Crystal; Functional; Energy relative to the starting structure [eV]
Si: silicon with 1 N and 2 Si added, structure ef841d; PBEsol; 0.57